crystal  symmetry  case  functional  remark  result
UOSe  P4/nmm  -  PBEsol+SOC  doubtful  average DOS within approximately ±0.4 eV of the Fermi level 1.599 states/eV per atom
Sc3Te4  Pbam  -  DFT-r2SCAN  -  average DOS within approximately ±0.4 eV of the Fermi level 0.382 states/eV per atom
IrPd3Ni4Si8  Cm  C_i (q = 0), 32-atom cell  vdW-DF-C09  -  average DOS within approximately ±0.4 eV of the Fermi level 0.306 states/eV per atom
LaSc2Rh9  C2/m  -  DFT-HSE06  -  average DOS within approximately ±0.4 eV of the Fermi level 0.652 states/eV per atom
Ba2CuZn7  P-4m2  Ga_Zn (site 2 of 5), 7.14% Ga  vdW-DF3-opt2  -  average DOS within approximately ±0.4 eV of the Fermi level 0.577 states/eV per atom
Ba2S  P4/nmm  neutral Ba vacancy (5-fold site), 24-atom cell  DFT (LDA)  -  average DOS within approximately ±0.4 eV of the Fermi level 0.595 states/eV per atom
Ti2NbB4  Immm  Sn_Nb, 1 in 5  DFT (LDA)  -  average DOS within approximately ±0.4 eV of the Fermi level 0.305 states/eV per atom
Yb2InGe2  P4/mbm  -  DFT-r2SCAN  doubtful: two programs disagree under PBEsol  average DOS within approximately ±0.4 eV of the Fermi level 4.542 states/eV per atom
Ba8CuGa2  C2/m  K_Ba (next to 1 Cu and 3 Ga), 12.5% K  optB88-vdW  -  average DOS within approximately ±0.4 eV of the Fermi level 1.034 states/eV per atom
Ba2LaPd4Sn3  P-4m2  Vac_Pd (q = 0) (site 3 of 3), 30-atom cell  DFT-r2SCAN  -  average DOS within approximately ±0.4 eV of the Fermi level 0.610 states/eV per atom
U2Ir2Sn  P4/mbm  neutral U vacancy, 30-atom cell  DFT-r2SCAN  -  average DOS within approximately ±0.4 eV of the Fermi level 1.192 states/eV per atom; degree of spin polarisation around EF 51.76 %; total spin moment per cell 20.28 Bohr magnetons; highest spin magnetic moment among all atomic sites 1.825 Bohr magnetons
FeNi2InC  P4/mmm  In_Fe (q = 0), 30-atom cell  HISS  not the ground state  average DOS within approximately ±0.4 eV of the Fermi level 0.185 states/eV per atom; degree of spin polarisation around EF 1.36 %; total spin moment per cell 12.41 Bohr magnetons; highest spin magnetic moment among all atomic sites 2.660 Bohr magnetons